Compound; Space group; System; Method; Remark; Result; experimental value
Au1 Ir3 Y4; P4/mmm; under uniaxial strain of +3% in the [100] direction; HSE06 hybrid DFT; -; density of states within about 0.2 eV of the Fermi energy 0.296 states/eV per atom; -
Ge1 Hf6 Si1; Pm-3; -; r²SCAN+rVV10; -; density of states within about 0.2 eV of the Fermi energy 1.078 states/eV per atom; -
Ag3 I6 Rb1; Cmmm; -; DFT (PBEsol); -; density of states within about 0.2 eV of the Fermi energy 0.396 states/eV per atom; -
Pt1 Ta1 W2; Fm-3m; -; PBEsol+SOC; -; density of states within about 0.2 eV of the Fermi energy 1.338 states/eV per atom; -
Ba2 Ge1 Zn7; P-4m2; -; r2SCAN meta-GGA; -; density of states within about 0.2 eV of the Fermi energy 0.654 states/eV per atom; -
Cr1 Rh1 Te1; Cmcm; under an applied pressure of 4 GPa; LDA (VWN); -; density of states within about 0.2 eV of the Fermi energy 0.509 states/eV per atom; -
Al2 Ir1 Mg4 Pt1; P-6m2; +2% (0001) biaxial strain, out-of-plane dimension fixed; r2SCAN meta-GGA; -; "density of states within about 0.2 eV of the Fermi energy 0.474 states/eV per atom; average in-plane stress (tensile positive) 5.152 GPa"; -
Ge1 Se1 Te1; -; two-dimensional structure, strained -1% along both in-plane axes; MS2; -; "density of states within about 0.2 eV of the Fermi energy 0.565 states/eV per atom; strain energy per atom 3.081 meV per atom; mean in-plane stress (σ_xx + σ_yy)/2 (negative in compression) -0.803 N/m"; -
Nb1 O4 Pb2; I4/mmm; -; SCAN+rVV10; -; density of states within about 0.2 eV of the Fermi energy 0.371 states/eV per atom; -
B4 Mn3; Immm; -; r2SCAN meta-GGA; -; "density of states within about 0.2 eV of the Fermi energy 0.323 states/eV per atom; spin polarisation near the Fermi level -1.76 %; maximum local spin moment 2.373 μB"; ordered moment 2.92 μB (orthorhombic, for Mn, 4.2 K, Mn I site)
NbMnFe; Imma; -; SOGGA; -; density of states within about 0.2 eV of the Fermi energy 1.302 states/eV per atom; -
Zr4PdNi; I422; -; r2SCAN meta-GGA; -; "density of states within about 0.2 eV of the Fermi energy 1.019 states/eV per atom; Hill shear modulus 11.20 GPa; VRH-averaged elastic modulus E 32.63 GPa; c11 168.6 GPa; c12 135.0 GPa; c13 90.12 GPa"; -
Mo2 N1 W1; P63/mmc; -; DFT (PBEsol); -; density of states within about 0.2 eV of the Fermi energy 0.680 states/eV per atom; -
Co2 Fe4 Mn1 Pd1; I4/mmm; -; HSEsol; -; "density of states within about 0.2 eV of the Fermi energy 0.361 states/eV per atom; spin polarisation near the Fermi level -23.78 %; maximum local spin moment 3.575 μB"; -
Cu2 Ir1 Mo4 Rh1; P4/mmm; -; DFT (PBEsol); -; "density of states within about 0.2 eV of the Fermi energy 1.131 states/eV per atom; Hill shear modulus 77.34 GPa; VRH-averaged elastic modulus E 211.6 GPa; c11 308.9 GPa; c12 285.6 GPa; c13 205.5 GPa"; -
VFe3; I4/mmm; -; PBEsol+SOC; doubtful; "density of states within about 0.2 eV of the Fermi energy 0.746 states/eV per atom; maximum local spin moment 2.282 μB; maximum on-site orbital magnetic moment (absolute value) 0.060 μB"; -
Fe1 Mn4 Pd3; Pmmm; -; BEEF-vdW; -; "density of states within about 0.2 eV of the Fermi energy 0.618 states/eV per atom; spin polarisation near the Fermi level 31.77 %; maximum local spin moment 3.880 μB"; -
Ga1 Mn5; Cmmm; -; r2SCAN meta-GGA; doubtful; "density of states within about 0.2 eV of the Fermi energy 0.841 states/eV per atom; spin polarisation near the Fermi level 24.16 %; maximum local spin moment 3.105 μB"; -
Cu1 Ti2 V3; R-3m; -; HSE06 hybrid DFT; -; "density of states within about 0.2 eV of the Fermi energy 0.825 states/eV per atom; Hill shear modulus 70.81 GPa; VRH-averaged elastic modulus E 186.2 GPa; c11 249.6 GPa; c12 138.3 GPa; c13 104.8 GPa"; -
Hf2Ni4ZnGa; P-3m1; +1.6% uniaxial strain along [1-100]; DFT (PBEsol); -; "density of states within about 0.2 eV of the Fermi energy 0.638 states/eV per atom; strain energy per atom 1.669 meV per atom; uniaxial stress (tension positive) 2.581 GPa"; -
Al1 As2 Ga2 N1; P-3m1; at the lattice parameters of In2AlNAs2; HSE12; -; density of states within about 0.2 eV of the Fermi energy 0.282 states/eV per atom; -
Cu1 Hf1 Zr2; P4/mmm; -; DFT (PBEsol); -; "density of states within about 0.2 eV of the Fermi energy 0.794 states/eV per atom; Hill shear modulus 48.60 GPa; VRH-averaged elastic modulus E 127.9 GPa; c11 187.0 GPa; c12 65.04 GPa; c13 96.22 GPa"; -
Co8Ru; I4/mmm; -; r²SCAN+rVV10; -; "density of states within about 0.2 eV of the Fermi energy 0.681 states/eV per atom; spin polarisation near the Fermi level -52.00 %; maximum local spin moment 1.993 μB"; -
Mn3 Se2 Sn2; R-3m; -; GAM; -; "density of states within about 0.2 eV of the Fermi energy 0.724 states/eV per atom; spin polarisation near the Fermi level -12.97 %; maximum local spin moment 2.780 μB"; -